Calculated properties

We ran LAK on r2SCAN geometries on a Zn atom (bonded to 4 O at 1.91 to 1.96 Å) in amorphous In-Ga-Zn-O (In:Ga:Zn = 3:1:1) (melt-quench model no. 6, without defects) (remark: such values missed their lab check; a learned potential made the glass) and found that its ⁶⁷Zn C_Q is -15.0 MHz.
We ran DFT-r2SCAN on the 60 Zn atoms in a-Ga-Zn-O (cation ratio Ga:Zn = 1:5) (melt-quench model no. 7, without defects) (remark: not checked against measurements; a learned potential made the glass) and found that its mean initial-state Zn 1s BE shift of the 53 atoms with 4 O nearest neighbors (vs. the overall Zn mean) is -0.01 eV and its mean initial-state Zn 1s BE shift of the 5 atoms with 5 O nearest neighbors (vs. the overall Zn mean) is -0.17 eV.
We ran r2SCAN+rVV10//rev-vdW-DF2 on the reaction SiH3CH3* → CH3* + SiH3* on Si-terminated CoSi2(111) precovered with 2.7 Me-amd per nm² (1.49 nm² cell, Me-amd: N,N'-dimethylacetamidinate) (remark: the same calculation in rev-vdW-DF2 missed its lab check on clean surfaces' barriers; the layer has a lower arrangement that the search missed; counts from the reactant's rearranged layer; the top may be too high, as its layer is in a higher form than the reactant's; the barrier may be too low, as DFT didn't follow the whole path) and found that its E$_{TS}$ relative to the gas-phase reactant is 1.65 eV.
We ran DFT-r2SCAN on a Ga atom (bonded to 4 O; 2.99 Å from the defect) at an O vacancy (charge +2; the missing O was bonded to 1 In and 2 Ga; nearest metals Ga at 2.0 Å, In at 2.1 Å, In at 2.8 Å, Ga at 3.0 Å and Ga at 3.1 Å) in amorphous InGaZnO4 (cooled at 270 K/ps) (remark: not checked against measurements; a learned potential made the glass; without the cell's charged background, about 0.2 eV higher per unit of positive charge; with the core hole its sign may differ) and found that its initial-state Ga 1s core-level binding energy shift relative to the Ga average in the defect-free film is 0.62 eV and its initial-state Ga 1s core-level binding energy shift relative to the same atom in the defect-free structure is 0.37 eV.
When a struck Se lattice atom in tungsten diselenide (2H stacking, PKA with 3 bonded W, 150-atom cell, 0 K, lattice from r2SCAN+rVV10, launched along [0.7 0.3 -1 0.48] (31° from a bonded neighbour), path 0.9 Å from the Se atom 4.6 Å in front, one trajectory with 67.5 eV recoil energy) is calculated with r2SCAN molecular dynamics, the time to peak potential energy is 129.0 fs, the distance between the recoiling atom and its original site at the time of maximum PE is 6.03 angstrom, the minimum Se–Se pair separation r$_{min}$ attained in the simulation box is 1.78 angstrom, the shortest Se-W interatomic distance in the supercell during the trajectory is 1.59 angstrom and the minimum W–W pair separation r$_{min}$ attained in the simulation box is 2.06 angstrom.
We ran HSE06 ΔSCF on r2SCAN+rVV10 geometries on a C atom (in C6H17N2OZr; bonded to 3 H and N; C-N 1.44 Å) of the adsorbed product of the step O-Zr(NEtMe)3* + H2O → O-Zr(NEtMe)2(OH)* + HNEtMe (earlier: Zr(NEtMe)4 binds at O-H and loses NEtMe as HNEtMe) on silanol-terminated SiO$_2$ (α-cristobalite, (101) face) with 4.9 single ≡Si–OH sites per nm² (adsorbed at a surface density of 0.61 × 10¹⁴ per cm²) (remark: not checked against measurements; the product may have lower forms) and found that its C 1s CLS relative to gas-phase Zr(NEtMe)4 reference (C bonded to 3 H and N, mean over 4 atoms) is -0.10 eV.
We ran r2SCAN ΔSCF on the zinc-gallium pair (Zn$_\text{Ga}$–Ga$_\text{As}$) in gallium arsenide (charge -1, atom: Ga with 3 Ga at 2.38 Å and 1 Zn at 3.07 Å, part of the defect) (remark: such values missed their lab check, which had only other elements; one k-point can split like atoms by about 0.3 eV; less sure, as charge may have moved towards the hole) and found that its change in gallium 2p binding energy from its perfect-crystal value is -1.05 eV and its screening contribution to the Ga 2p binding-energy shift with respect to the pristine crystal is -0.27 eV.
We ran PBE0-D3(BJ)//ωB97X-D3(BJ) on the ligand-exchange pathway from WH(O)F$_3$ + SiH$_4$ to WH$_2$(O)F$_2$ + SiH$_3$F in the gas phase (remark: not checked against measurements) and found that its heat of reaction ΔH at 298 K is -3.9 kJ/mol.
We ran HSE06 on r2SCAN+rVV10 geometries on an AP-stacked bilayer of GaSe-structured InS with the AbbA BaaB stacking sequence (sites labeled bottom to top, uppercase for anions and lowercase for cations) (remark: not checked against measurements) and found that its theoretical band-gap energy is 2.31 eV.
We ran HISS on an N dangling bond (backed by two Si and one Ga) with added H near the interface of Si3N4 on the polar faces of Al0.25Ga0.75N (1.3 Å into the amorphous Si3N4 from interface 1, the metal face, (0001), of Al0.25Ga0.75N against Si3N4) (remark: one site in one model; a lower structure may be missing; not checked against measurements) and found that its defect passivation energy with a reservoir of H$_2$ molecules and a mid-gap Fermi level in Al$_{0.25}$Ga$_{0.75}$N (negative for an exothermic reaction) is -1.68 eV.
When the reaction B-N + HBr → B-Br + H-N of one molecule with one B-N bond in amorphous SiBCN network in which 8% of the atoms are hydrogen (simulation cell Si$_{28}$B$_{24}$N$_{54}$C$_8$H$_{10}$) (min. found across such bonds) is calculated with PBE0-D3(BJ) on r2SCAN+rVV10 geometries (remark: the same calculation in r2SCAN+rVV10 missed its lab check on reaction energies; the glass is a bond-switching model; this glass's gap and easiest reactions may be those of defects; the attacked bond doesn't fully break), the ΔE$_{rxn}$ (vs. free molecule + empty glass, negative = favourable) is -2.14 eV.
We ran LAK on r2SCAN geometries on an O atom (bonded to 2 Ga and 1 Zn; 3.29 Å from the defect) at interstitial H (charge -1; as H on metal; nearest metals Zn at 1.6 Å, Ga at 1.8 Å, Ga at 2.4 Å, Ga at 2.8 Å and Ga at 2.9 Å) in amorphous In-Ga-Zn-O (In:Ga:Zn = 1:4:1) (remark: such values missed their lab check; a learned potential made the glass; usually not the lowest form at this charge; includes a lasting rearrangement of the glass) and found that its ¹⁷O NMR quadrupolar coupling parameter C_Q is 1.98 MHz.
When the decomposition of Co(CO)$_4$* to Co(CO)$_3$* + CO* on H-covered Al/Co-terminated CoAl(110) at 4.4 H/nm² (periodic surface cell of 0.91 square nanometres) is calculated with harmonic transition-state theory on r2SCAN+rVV10//rev-vdW-DF2 (remark: the same calculation in rev-vdW-DF2 missed its lab check on clean surfaces' barriers; it may split as it lands; the slab's lower magnetic state isn't used; may be too fast, as any rise to the separated fragments isn't counted), the decadic logarithm of the forward rate coefficient in s⁻¹ at 200 °C is 12.5, the decadic logarithm of the forward rate coefficient in s⁻¹ at 300 °C is 12.6 and the decadic logarithm of the forward rate coefficient in s⁻¹ at 400 °C is 12.6.
We ran harmonic transition-state theory on rev-vdW-DF2 on the reaction Ni(CH2CHCH2)(Cp)* → Ni(CH2CHCH)(Cp)* + H* on Al/Ni-terminated NiAl(110) precovered with 22.4 Ni per nm² (periodic surface cell of 0.94 square nanometres) (remark: this method missed its lab check on clean surfaces' barriers; the surface itself rearranges; the layer rearranges into a higher form than its reference, and a lower one may exist; only an estimate, as no saddle converged; may be too fast, as any rise to the separated fragments isn't counted) and found that its common logarithm of the reaction probability per molecule striking the surface from the gas at 300 °C is 0.0.
When the etch step (*Ge)3GeH + N2O(g) → (*Ge)2GeH-O-*Ge + N2(g) (N2O inserting O into the Ge-Ge back bond) on Ge(111):H (1 H per top Ge) (lateral cell size: 1.25 nm²) is calculated with HSE06-D3(BJ)//r2SCAN+rVV10 with a ωB97M-V cluster correction (remark: not checked against measurements), the ΔE$_{ads}$ prior to reaction (< 0 when bound) is -0.15 eV, the energy of the separated products relative to the separated reactants is -2.72 eV, the reaction energy from separated reactants to adsorbed products is -2.83 eV and the desorption energy E$_{des}$ of the volatile product is 0.10 eV.
When a nickel atom occupying an aluminum lattice site (Ni$_\text{Al}$) in Ta$_2$AlC (tantalum aluminum carbide) (space group P6$_3$/mmc, hexagonal) is calculated with DFT-r2SCAN (remark: not checked against measurements), the solution energy of Ni relative to bulk Ni and bulk Al is 0.98 eV.
We ran DFT-HSE06 on oxygen vacancy with incorporated nitrogen near the interface between amorphous HfO$_2$ and the amorphous SiO$_2$ beneath it (a-HfO$_2$ side of interface 1, d = 1.2 Å) (remark: one site in one model; shallow levels aren't counted; the passivant doesn't stay bonded at the defect; includes a wider rearrangement of the stack; a more oxidized form may be more stable) and found that its equilibrium charge state for E$_F$ = E$_{VBM}$ of a-HfO$_2$ is 5 e and its equilibrium charge state at E$_F$ = E$_C$ in a-HfO$_2$ is -1 e.
We ran ωB97M-V/C-PCM//B3LYP-D4 on the NH$_3$-facilitated splitting of the Si–N linkage of Si(NH$_2$)F$_2$-NHSiH$_3$ (a molecular model of silicon nitride) by water in aqueous media (plus 3 explicit H2O, etchant conc. 1 M, proceeding associatively) (remark: this method missed its lab check; in ωB97M-V/SMD it lies below a neighboring minimum, so is no barrier from that side) and found that its G$_{rel}$ of the 4th TS (H transfer, 25 °C, zero at separated reactants) is 5.4 kJ/mol and its Gibbs free energy of TS5 (H transfer) relative to the separated reactants at 25 °C is 1.9 kJ/mol.
When a free-standing 1.06 nm diameter [001] nanowire of TiSi (space group Pnma) (30 atoms per repeat, as Ti15Si15) is calculated with PBEsol on rescaled r2SCAN geometries, the largest local magnetic moment on any atom is 0.40 Bohr magnetons, the algebraically smallest magnetic moment on any atom (largest moment defined as positive) is -0.01 Bohr magnetons and the net total of the atom-resolved magnetic moments (30-atom cell) is 1.16 Bohr magnetons.
When Re_1 on Co(0001) is calculated with transition-state theory on r2SCAN+rVV10 with RPBE's prefactor (remark: this method missed its lab check on barriers), the hop frequency per pathway in the easiest direction at 25 °C is 1e+10 s⁻¹, the hop frequency per pathway in the easiest direction at 100 °C is 3.2e+10 s⁻¹ and the hop frequency per pathway in the easiest direction at 250 °C is 1.2e+11 s⁻¹.
We ran DFT-r2SCAN on the carbon-tin pair (C$_\text{i}$–Sn$_\text{C}$) in cubic diamond (carbon) (charge -2, Cs symmetry, local vibrational mode: the 4th highest of 6 found about its light atoms, mostly of atoms other than the defect's C) (remark: the defect has a further local mode, which wasn't calculated) and found that its proportion of the vibrational mode's kinetic energy localised on one carbon atom 1.32 Å from the defect's carbon is 0.46, its largest single-atom fractional contribution to the kinetic energy of the mode among 3 nearby carbon atoms is 0.15, its fraction of the mode's kinetic energy on a nearby C atom (2nd largest contribution among 3 such atoms) is 0.14, its proportion of the vibrational mode's kinetic energy localised on one carbon atom 1.38 Å from the defect's carbon is 0.05 and its modal KE fraction (nearby C, 3rd highest value of 3) is 0.04.
When interstitial helium diffusion in TiAlN$_2$ (titanium aluminum nitride) (space group I4$_1$/amd, tetragonal) is calculated with DFT-r2SCAN (remark: not checked against measurements), the classical migration barrier in the [001] direction (no zero-point correction) is 0.26 eV and the zero-point-corrected activation energy for migration in the [001] direction is 0.21 eV.
We ran B3LYP-D4/C-PCM with 12 explicit outer waters on aqueous [Pd(C2H3N3)2(H2O)2]²⁺ (square planar, singlet, ligand bound by 2 ring N, protonated at ring N ×2; ligand, in any protonation state: 1,2,4-triazole) and found that its average Pd–N(ring) bond length is 1.998 angstrom, its average Pd–O$_w$ bond distance is 2.056 angstrom, its count of donated hydrogen bonds to outer-sphere water is 6 and its hydrogen-bond number N$_{HB}$ (donor: outer waters, acceptor: solute) is 2.
When an O atom (of a hydroxyl; neighbours Zn at 1.99 Å (which has 4 O), In at 2.15 Å (5 O), Zn at 2.32 Å (5 O); H at 0.987 Å; 0.99 Å from the defect) at interstitial H (charge +1; as a hydroxyl; nearest metals Zn at 2.3 Å, Zn at 2.4 Å, In at 2.7 Å, Zn at 2.9 Å and In at 2.9 Å) in a-In-Zn-O (cation ratio In:Zn = 2:1) is calculated with LAK ΔSCF on r2SCAN geometries (remark: a learned potential made the glass; without the cell's charged background, about 0.2 eV higher per unit of positive charge), the O 1s BE shift vs. mean O BE of the defect-free film is 1.92 eV.
When a Ga atom (bonded to 5 O; 3.67 Å from the defect) at an O vacancy (charge 0; the missing O was bonded to 2 In, 1 Ga and 1 Zn; nearest metals Zn at 1.5 Å, Ga at 1.7 Å, In at 2.2 Å, In at 2.7 Å and In at 3.2 Å) in amorphous In-Ga-Zn-O (In:Ga:Zn = 3:2:1) is calculated with HSE06 on r2SCAN geometries (remark: such values missed their lab check; a learned potential made the glass), the ⁷¹Ga NMR quadrupolar coupling parameter C_Q is 25.4 MHz.
When a Cl atom (bonded to S; one of 2 alike) of intact adsorbed SOCl2 on Ru(0001)-p(2×2)-O (θ = 1/4, hcp sites) (adsorbed at a surface density of 0.99 × 10¹⁴ per cm²) is calculated with r2SCAN ΔSCF on r2SCAN+rVV10 geometries (remark: not checked against measurements; at best metastable, as a reacted form is lower), the ΔBE(Cl 2p3/2) vs. Cl bonded to S in SOCl$_2$(g) (adsorbate-free surface work function Φ added) is -2.97 eV, the Cl 2p3/2 BE shift, initial-state part (adsorbate-free surface WF added, reference: Cl bonded to S in gas-phase SOCl$_2$) is 0.16 eV and the Cl 2p3/2 BE shift due to final-state effects, referenced to Cl bound to S in SOCl$_2$ vapor (WF of the adsorbate-free surface added to the BE) is -3.13 eV.
When the surface step N$_2$H$_4$* + Br* → NH$_2$NH* + HBr* on the Hf/N-terminated (100) face of HfN is calculated with harmonic transition-state theory on r2SCAN+rVV10//rev-vdW-DF2 (remark: the same calculation in rev-vdW-DF2 missed its lab check on barriers; freeing the products takes more than this barrier; the path's real top is probably higher; probably too high; only an estimate, as no saddle converged; a reactant or product has no intact minimum), the log10 of the site-normalized forward rate constant in s⁻¹ at unit coverages, 200 °C is -2.8, the log10 of the site-normalized forward rate constant in s⁻¹ at unit coverages, 300 °C is 0.2 and the log10 of the site-normalized forward rate constant in s⁻¹ at unit coverages, 400 °C is 2.4.
We ran r2SCAN+rVV10 on rescaled rev-vdW-DF2 geometries on inward diffusion of F at the Si-terminated NiSi2(111) surface (the most weakly bound atom of an adsorbed layer of 5.9 F atoms/nm² (3 per cell), with the others left on the surface, from its most stable site up to 2.58 Å deep to that 2.58 to 5.16 Å deep) (remark: not checked against measurements; a whole plane shifted sideways, so it may depend on the slab's size) and found that its ZPE-uncorrected overall barrier is 1.16 eV.
We ran HSE06 ΔSCF on r2SCAN+rVV10 geometries on a C atom (in C2H6N; bonded to 3 H and N; C-N 1.44 Å; one of 3 alike) of the adsorbed product of the step Hf(NMe2)3* → Hf(NMe2)2* + NMe2* (earlier: Hf(NMe2)4 dissociates at its bond to NMe2) on bare monoclinic ZrO2(-111) (coverage 0.75 per nm²) (remark: not checked against measurements; the product may have lower forms) and found that its core-level C 1s binding-energy shift relative to C bonded to 3 H and N in gaseous Hf(NMe2)4, a mean over 8 such atoms is -0.73 eV.
We ran r2SCAN+rVV10 on the reaction 1/2 O2(g) → O(surface) on clean Au(111) surface after uptake of 10.3 O atoms/nm² (in-plane supercell area: 0.87 nm2) (remark: this method missed its lab check; a rebuilt layer, which a real surface needn't reach) and found that its average reaction energy from zero to this coverage is -0.18 eV and its mean reaction energy between 6.9 nm⁻² and this coverage is -0.14 eV.
When GaN in the NaCl (B1) structure containing 12.5% zinc and 4.17% tungsten on the metal sites (fully relaxed Ga$_{40}$Zn$_6$W$_2$N$_{48}$ supercell, one special quasi-random structure) is calculated with DFT-r2SCAN (remark: the same calculation in r2SCAN+rVV10 missed its lab check), the E − E$_{wz}$ is 788.8 meV per formula unit.
We ran optB88-vdW//rev-vdW-DF2 on the reaction MoH2Cp2* → MoH2(Cp)* + (Cp)* on Mo/N-terminated β-Mo2N(001) (remark: the same calculation in rev-vdW-DF2 missed its lab check; an adsorbate's ring lies on the surface, and has nearly left its metal; it probably has a faster way to split) and found that its forward barrier E$_a$,fwd, referenced to the adsorbed reactant is 0.04 eV.